Within optB88-vdW//rev-vdW-DF2, the Al(CH$_{3}$CH(CH$_{2}$)CH$_{3}$)2(acac) adsorbate on the (Al,Ru)-terminated RuAl(110) slab (acac: acetylacetonate) (remark: the same calculation in rev-vdW-DF2 missed its lab check) is found to have an adsorption energy (negative if bound) of -2.42 eV and a formation energy (against Al(s), CH4(g), H2O(g) and H2(g)) of 5.72 eV.
Within optB88-vdW//rev-vdW-DF2, CH$_{3}$OH/Ir(211) with 1.6 acac nm⁻² preadsorbed (1.82 nm² cell, acac: acetylacetonate) (remark: the same calculation in rev-vdW-DF2 missed its lab check on clean surfaces; the layer has a lower arrangement that the search missed; the search may have missed a lower arrangement of the layer) is found to have an adsorption energy (negative if bound) of -1.11 eV.
Within rev-vdW-DF2//r2SCAN+rVV10, CF$_{2}$ adsorbed on bare Ge(111), with adatoms and rest atoms (2×2) (molecularly adsorbed at 0.60 per nm²) (remark: the same calculation in r2SCAN+rVV10 missed its lab check; at best metastable, as a reacted form is lower in r2SCAN+rVV10; a bond of the surface opens) is found to have an adsorption energy (negative if bound) of -1.74 eV.
HCHO adsorbed on Ru(0001) precovered with 2.0 CH2CHCHCH2 per nm² (1.02 nm² cell) was studied in rev-vdW-DF2 (remark: this method missed its lab check on clean surfaces), where its adsorption energy (negative if bound) equals -1.50 eV and its change in adsorption energy from the clean surface (positive if weaker) equals -0.10 eV.
Within optB88-vdW//rev-vdW-DF2, adsorbed Mo(CH$_{2}$CHCH$_{2}$)$_{4}$ on Mo(110) with preadsorbed O at 11.4 atoms/nm² (lateral cell area: 1.75 nm²) (remark: the same calculation in rev-vdW-DF2 missed its lab check on clean surfaces; the layer has a lower arrangement that the search missed) is found to have an adsorption energy (negative if bound) of -1.22 eV.
RuF₅ adsorbed on Ru/Si-terminated CsCl-type RuSi(110) precovered with 6.2 Cl per nm² (in-plane cell area 0.97 nm²) was studied in rev-vdW-DF2 (remark: this method missed its lab check on clean surfaces; the surface itself rearranges; an adsorbed state may be short-lived; the search may have missed a lower arrangement of the layer), where its adsorption energy (negative if bound) equals -2.92 eV and its change in adsorption energy from the clean surface (positive if weaker) equals 1.24 eV.
O$_{2}$ on Al-terminated NiAl(100) was studied in r2SCAN+rVV10//rev-vdW-DF2 (remark: the same calculation in rev-vdW-DF2 missed its lab check; some starts fell apart, so it may be short-lived), where its adsorption energy (negative if bound) equals -3.92 eV and its formation energy (against H2O(g) and H2(g)) equals 1.04 eV.
Within r2SCAN+rVV10, atomic nitrogen adsorbed on the GaAs(110) surface with one OH on each topmost Ga atom and one H on each topmost As atom (surface coverage 0.74 /nm²) (remark: not checked against measurements; the surface is metastable, as it has a lower form; at best metastable, as a reacted form is lower in r2SCAN+rVV10; a bond of the surface opens) is found to have an adsorption energy (negative if bound) of -3.15 eV and an adsorption energy (against half a free N2 molecule) of 1.64 eV.
adsorbed SiF$_{4}$ on bare Pd(111) (molecularly adsorbed at 0.95 per nm²) was studied in rev-vdW-DF2 (remark: the same calculation in r2SCAN+rVV10 missed its lab check), where its adsorption energy (negative if bound) equals -0.22 eV.
Within r2SCAN+rVV10, the N$_{2}$H$_{4}$/GaN(10-10) adsorption system with a bare substrate (molecularly adsorbed at 1.01 per nm²) (remark: not checked against measurements) is found to have an adsorption energy (negative if bound) of -2.15 eV.
Within rev-vdW-DF2, Al(C$_{2}$H$_{5}$)$_{2}$Cl on Al-terminated Ni$_{2}$Al$_{3}$(10-11) (remark: this method missed its lab check) is found to have an adsorption energy (negative if bound) of -1.84 eV and a formation energy (against Al(s), CH4(g), HCl(g) and H2(g)) of -0.11 eV.
Within rev-vdW-DF2, CH4 adsorbed on Si-terminated IrSi(011) (axes b < a < c) precovered with 8.9 CH3 per nm² (1.57 nm² cell) (remark: this method missed its lab check on clean surfaces; the layer rearranges into a lower form than its reference) is found to have an adsorption energy (negative if bound) of -0.13 eV and a change in adsorption energy from the clean surface (positive if weaker) of 0.02 eV.
SiH$_{4}$ on Si-terminated C54 TiSi$_{2}$(111) with a preadsorbed chlorine density of 10.3 × 10¹⁴ atoms/cm² (lateral cell area: 1.36 nm²) was studied in RPBE//rev-vdW-DF2 (remark: the same calculation in rev-vdW-DF2 missed its lab check on clean surfaces; the surface itself rearranges; the layer rearranges into a lower form than its reference; the layer has a lower arrangement that the search missed; may include a further rebuilding of the surface), where its adsorption energy (negative if bound) equals 0.13 eV.
Within optB88-vdW//rev-vdW-DF2, RhCl(CO)2 adsorbed on Rh(211) precovered with 7.5 CH3 per nm² (1.07 nm² cell) (remark: the same calculation in rev-vdW-DF2 missed its lab check on clean surfaces; the layer rearranges into a higher form than its reference, and a lower one may exist) is found to have an adsorption energy (negative if bound) of -1.69 eV.
Within RPBE//rev-vdW-DF2, SiH3CH3 adsorbed on Si-terminated CoSi2(111) precovered with 2.7 Me-amd per nm² (1.49 nm² cell, Me-amd: N,N'-dimethylacetamidinate) (remark: the same calculation in rev-vdW-DF2 missed its lab check on clean surfaces; the layer rearranges into a lower form than its reference; the layer has a lower arrangement that the search missed) is found to have an adsorption energy (negative if bound) of 0.22 eV.
Within rev-vdW-DF2//r2SCAN+rVV10, AsH$_{3}$ on the hydroxylated (111) surface of cubic bixbyite In$_{2}$O$_{3}$, 3.4 bridging OH nm⁻² (molecularly adsorbed at 0.56 per nm²) (remark: not checked against measurements) is found to have an adsorption energy (negative if bound) of -0.44 eV.